compound  case  functional  remark  result
Mg(EtCp)2 adsorbed on bare Cu(111)  non-dissociative adsorption, θ = 0.67 nm⁻²  r²SCAN+rVV10  at best metastable, as a reacted form is lower in r2SCAN+rVV10  E_def,surf 0.04 eV; distortion energy of the adsorbate, E_dist,ads 0.16 eV; adsorbate-surface interaction energy E_int at the adsorbed geometry -1.43 eV; nonlocal correlation contribution to the adsorption energy (dispersion) -0.77 eV
tetramethylethylenediamine adsorbed on α-cristobalite SiO2(101) with 4.9 single silanols per nm²  non-dissociative adsorption, θ = 0.61 nm⁻²  r²SCAN+rVV10  -  E_def,surf 0.42 eV; distortion energy of the adsorbate, E_dist,ads 0.04 eV; adsorbate-surface interaction energy E_int at the adsorbed geometry -1.87 eV; nonlocal correlation contribution to the adsorption energy (dispersion) -0.35 eV
acetone adsorbed on amorphous Al2O3 with 7.2 OH per nm²  non-dissociative adsorption, θ = 0.90 nm⁻²  r²SCAN+rVV10  one small patch, and a learned potential made the glass; the surface is metastable, as it has a lower form  E_def,surf 0.56 eV; distortion energy of the adsorbate, E_dist,ads 0.09 eV; adsorbate-surface interaction energy E_int at the adsorbed geometry -1.82 eV; nonlocal correlation contribution to the adsorption energy (dispersion) -0.24 eV
H₂O on an otherwise clean Co(0001) surface  non-dissociative adsorption, θ = 1.19 nm⁻²  r²SCAN+rVV10  -  E_def,surf 0.07 eV; distortion energy of the adsorbate, E_dist,ads 0.01 eV; adsorbate-surface interaction energy E_int at the adsorbed geometry -0.63 eV; nonlocal correlation contribution to the adsorption energy (dispersion) -0.14 eV; ΔZPVE upon adsorption 0.07 eV; ω_max of the adsorbate (harmonic) 3785 cm⁻¹
SiH₄ on 4H-polytype SiC(0001) whose top Si atoms each carry one OH  non-dissociative adsorption, θ = 1.02 nm⁻²  r²SCAN+rVV10  an idealized termination  E_def,surf 0.00 eV; distortion energy of the adsorbate, E_dist,ads 0.00 eV; adsorbate-surface interaction energy E_int at the adsorbed geometry -0.20 eV; nonlocal correlation contribution to the adsorption energy (dispersion) -0.13 eV; ΔZPVE upon adsorption 0.04 eV; ω_max of the adsorbate (harmonic) 2243 cm⁻¹
MeOH adsorbed on bare α-MoO3(010)  non-dissociative adsorption, θ = 0.77 nm⁻²  r²SCAN+rVV10  -  E_def,surf 0.05 eV; distortion energy of the adsorbate, E_dist,ads 0.01 eV; adsorbate-surface interaction energy E_int at the adsorbed geometry -0.48 eV; nonlocal correlation contribution to the adsorption energy (dispersion) -0.18 eV; ΔZPVE upon adsorption 0.04 eV; ω_max of the adsorbate (harmonic) 3796 cm⁻¹
hydroxylated monoclinic HfO₂(-111) (2.3 terminal OH and 2.3 bridging OH per nm²) with adsorbed NH  non-dissociative adsorption, θ = 0.76 nm⁻²  r²SCAN+rVV10  -  E_def,surf 0.72 eV; distortion energy of the adsorbate, E_dist,ads 0.02 eV; adsorbate-surface interaction energy E_int at the adsorbed geometry -2.81 eV; nonlocal correlation contribution to the adsorption energy (dispersion) -0.14 eV; ΔZPVE upon adsorption 0.23 eV; ω_max of the adsorbate (harmonic) 3486 cm⁻¹
SiMe3(NMe2) adsorbed on bare RuAl(110)  non-dissociative adsorption, θ = 1.00 nm⁻²  r²SCAN+rVV10  -  E_def,surf 0.17 eV; distortion energy of the adsorbate, E_dist,ads 0.31 eV; adsorbate-surface interaction energy E_int at the adsorbed geometry -1.75 eV; nonlocal correlation contribution to the adsorption energy (dispersion) -0.64 eV
clean Si₀.₅Ge₀.₅(100)-p(2×2) with buckled dimers and adsorbed H₂O  non-dissociative adsorption, θ = 0.82 nm⁻²  r²SCAN+rVV10  one random arrangement of the alloy  E_def,surf 0.16 eV; distortion energy of the adsorbate, E_dist,ads 0.02 eV; adsorbate-surface interaction energy E_int at the adsorbed geometry -1.07 eV; nonlocal correlation contribution to the adsorption energy (dispersion) -0.10 eV; ΔZPVE upon adsorption 0.10 eV; ω_max of the adsorbate (harmonic) 3681 cm⁻¹
PCl₃ on Ru(0001)-(1×1)-H with H in fcc hollow sites  non-dissociative adsorption, θ = 0.99 nm⁻²  r²SCAN+rVV10  -  E_def,surf 0.89 eV; distortion energy of the adsorbate, E_dist,ads 0.01 eV; adsorbate-surface interaction energy E_int at the adsorbed geometry -1.70 eV; nonlocal correlation contribution to the adsorption energy (dispersion) -0.45 eV; ΔZPVE upon adsorption 0.04 eV; ω_max of the adsorbate (harmonic) 506 cm⁻¹
GaEt3 adsorbed on bare Ti(0001)  coverage 0.84 per nm², intact  r²SCAN+rVV10  the slab's magnetism is unchecked; the slab's magnetism is probably much exaggerated; at best metastable, as a reacted form is lower in r2SCAN+rVV10  E_def,surf 0.74 eV; distortion energy of the adsorbate, E_dist,ads 1.99 eV; adsorbate-surface interaction energy E_int at the adsorbed geometry -5.08 eV; nonlocal correlation contribution to the adsorption energy (dispersion) -0.61 eV
HfCp2Cl2 adsorbed on β-Si3N4(0001) with 6.0 NH2 and 6.0 NH per nm²  non-dissociative adsorption, θ = 0.67 nm⁻²  r²SCAN+rVV10  -  E_def,surf 0.10 eV; distortion energy of the adsorbate, E_dist,ads 0.03 eV; adsorbate-surface interaction energy E_int at the adsorbed geometry -0.90 eV; nonlocal correlation contribution to the adsorption energy (dispersion) -0.46 eV
NF₃ on the 2×1 Si(100) surface, each dimer half NH₂- and half H-terminated, with the NH₂ ends all on one side of the row  non-dissociative adsorption, θ = 0.85 nm⁻²  r²SCAN+rVV10  at best metastable, as a reacted form is lower in r2SCAN+rVV10  E_def,surf 0.00 eV; distortion energy of the adsorbate, E_dist,ads 0.00 eV; adsorbate-surface interaction energy E_int at the adsorbed geometry -0.18 eV; nonlocal correlation contribution to the adsorption energy (dispersion) -0.12 eV; ΔZPVE upon adsorption 0.01 eV; ω_max of the adsorbate (harmonic) 1032 cm⁻¹
SiH2(NHtBu)2 adsorbed on a free monolayer of MoS2  non-dissociative adsorption, θ = 0.72 nm⁻²  r²SCAN+rVV10  -  E_def,surf 0.00 eV; distortion energy of the adsorbate, E_dist,ads 0.02 eV; adsorbate-surface interaction energy E_int at the adsorbed geometry -0.66 eV; nonlocal correlation contribution to the adsorption energy (dispersion) -0.53 eV
GeH₄ on pristine freestanding graphene  non-dissociative adsorption, θ = 0.77 nm⁻²  r²SCAN+rVV10  -  E_def,surf 0.00 eV; distortion energy of the adsorbate, E_dist,ads 0.00 eV; adsorbate-surface interaction energy E_int at the adsorbed geometry -0.21 eV; nonlocal correlation contribution to the adsorption energy (dispersion) -0.13 eV; ΔZPVE upon adsorption 0.03 eV; ω_max of the adsorbate (harmonic) 2167 cm⁻¹
SiH₂I₂ on an otherwise clean W(110) surface  non-dissociative adsorption, θ = 0.88 nm⁻²  r²SCAN+rVV10  at best metastable, as a reacted form is lower in r2SCAN+rVV10  E_def,surf 0.20 eV; distortion energy of the adsorbate, E_dist,ads 2.50 eV; adsorbate-surface interaction energy E_int at the adsorbed geometry -6.48 eV; nonlocal correlation contribution to the adsorption energy (dispersion) -0.67 eV; ΔZPVE upon adsorption -0.05 eV; ω_max of the adsorbate (harmonic) 1529 cm⁻¹